Calculated properties

We ran r²SCAN molecular dynamics on the recoil ejection of Cl from the surface of initially clean Cu(111) surface with Cl at a coverage of 4.6 × 10¹⁴ cm⁻² (outward normal impulse on an outermost chlorine atom bound to the surface via 3 copper neighbors, recoil energy 3.74 eV, one trajectory in a 0.66 nm² simulation cell at 0 K) and found that its site-projected magnetic moment of the Cl (atomic spheres) at 13.36 fs is 0.00 μB, its site-projected magnetic moment of the Cl (atomic spheres) at 25.07 fs is 0.00 μB, its site-projected magnetic moment of the Cl (atomic spheres) at 42.01 fs is 0.00 μB, its site-projected magnetic moment of the Cl (atomic spheres) at 63.47 fs is 0.00 μB and its site-projected magnetic moment of the Cl (atomic spheres) at 85.17 fs is 0.00 μB.

We ran r²SCAN molecular dynamics on the recoil ejection of Cl from the surface of Cl/TiN(100) at a coverage of 8.4 atoms/nm² on the initially bare surface (single trajectory, topmost Cl bonded to 1 surface Ti atom and given 3.678 eV of kinetic energy along the outward normal, 0.71 nm² supercell, T = 0 K) and found that its site-projected magnetic moment of the Cl (atomic spheres) at 13.73 fs is 0.00 μB, its site-projected magnetic moment of the Cl (atomic spheres) at 26.57 fs is 0.00 μB, its site-projected magnetic moment of the Cl (atomic spheres) at 46.21 fs is 0.00 μB and its site-projected magnetic moment of the Cl (atomic spheres) at 71.48 fs is 0.30 μB.

We ran r²SCAN molecular dynamics on the recoil ejection of Cl from the surface of bare p(2×2) buckled-dimer (100) surface of silicon modified by adding 3.4 HCl per square nanometer (single trajectory, topmost Cl bonded to 1 surface Si atom and given 5.032 eV of kinetic energy along the outward normal, 1.18 nm² supercell, T = 0 K) and found that its site-projected magnetic moment of the Cl (atomic spheres) at 10.18 fs is 0.00 μB, its site-projected magnetic moment of the Cl (atomic spheres) at 22.54 fs is 0.00 μB, its site-projected magnetic moment of the Cl (atomic spheres) at 37.94 fs is 0.00 μB, its site-projected magnetic moment of the Cl (atomic spheres) at 55.54 fs is 0.36 μB, its site-projected magnetic moment of the Cl (atomic spheres) at 79.74 fs is 0.47 μB and its site-projected magnetic moment of the Cl (atomic spheres) at 108.34 fs is 0.49 μB.

When the recoil ejection of Cl from the surface of chlorine-terminated germanium (111) surface with one Cl on each topmost atom (single trajectory, topmost Cl bonded to 1 surface Ge atom and given 3.943 eV of kinetic energy along the outward normal, 1.25 nm² supercell, T = 0 K) is calculated with r²SCAN molecular dynamics, the site-projected magnetic moment of the Cl (atomic spheres) at 13.38 fs is 0.00 μB, the site-projected magnetic moment of the Cl (atomic spheres) at 25.88 fs is 0.00 μB, the site-projected magnetic moment of the Cl (atomic spheres) at 45.57 fs is 0.00 μB, the site-projected magnetic moment of the Cl (atomic spheres) at 71.47 fs is 0.46 μB and the site-projected magnetic moment of the Cl (atomic spheres) at 102.73 fs is 0.51 μB.